Computed values

According to DFT-PBEsol, Hf4C3N (11-20) (No. 166) (thickness t = 6.5 Å) has a ⟨dNN⟩ of 2.130 Å, a distance between the top and bottom atomic planes of the slab of 4.725 Å and a minimum interatomic distance of 2.101 Å.
At the DFT-PBE level, PdNiSi2 (No. 11) shows a DOS near EF (about ±0.2 eV) of 0.327 states/eV per atom.
According to DFT-PBE, 3C-silicon carbide (No. 216) (remark: doubtful: it includes the strain energy of another functional's geometry) has a ΔE_mix vs. Fd-3m C and Fd-3m Si of -271.6 meV per atom.
According to RPBE, In2AlNP2 (11-20) (No. 156) (thickness t = 7.7 Å) (remark: doubtful: it includes the strain energy of another functional's geometry) has an E_surf of 0.48 J m⁻².
At the DFT-PBE level, the point defect Fe_Co in Co2Al5 (No. 12) (25% Fe doping) shows a unit cell dimension a of 8.496 Å, a b-axis length of 3.606 Å, a c lattice constant of 6.143 Å, an average of the 12 shortest interatomic distances from the doping site of 2.661 Å and a lattice volume change on a per-atom basis of -0.043 %.
According to DFT-r2SCAN, the point defect Zn_Al in Al4As3P (No. 215) (1 out of 16) (remark: doubtful: it includes the strain energy of another functional's geometry) has a substitution energy of 1.47 eV.
At the TASK level, ZrSnGe4Si2O16 (No. 8) shows a calculated bandgap energy of 3.65 eV.
At the rev-vdW-DF2 level, a nanosheet of ScGeBiTe4 (No. 160) (number of layers: 2) shows a calculated bandgap energy of 0.00 eV.
At the DFT-r2SCAN level, hcp aluminum (10-10) (No. 194) (thickness t = 7.4 Å) (remark: doubtful) shows a DOS near EF (about ±0.2 eV) of 0.410 states/eV per atom.
At the DFT-PBE level, TiVO4 (100) (No. 113) (thickness t = 9.2 Å) shows a ⟨dNN⟩ of 1.830 Å, a distance between the top and bottom atomic planes of the slab of 8.880 Å and a minimum interatomic distance of 1.750 Å.
At the AM05 level, the point defect O_N (site 3 of 5) in Ga6N5P (No. 8) (1 out of 10) (remark: doubtful: it includes the strain energy of another functional's geometry) shows a substitution energy of -0.93 eV.
At the DFT-PBE level, LiYNCl (No. 160) shows a heat of formation of -1.57 eV per atom.
At the DFT-HSE06 level, AgBa3N (No. 194) shows a calculated bandgap energy of 0.00 eV.
According to PBE+D3(BJ), CdHgBr4 (No. 12) has a unit cell dimension a of 12.78 Å, a b-axis length of 4.035 Å, a c lattice constant of 7.000 Å, a theoretical density of 5.917 g/cc, a ⟨dNN⟩ of 2.809 Å and an interaxial angle β in the conventional cell of 100.4 °.
At the rSCAN level, the neutral point defect H_i in Rb3CuO2 (No. 14) (24-atom simulation cell) shows a calculated widest gap in the density of states around EF of 1.102 eV and a calculated energy separation between the highest filled and lowest empty states of 0.043 eV.
At the DFT-PBE level, CoNiAl2 (No. 139) shows a heat of formation of -0.61 eV per atom.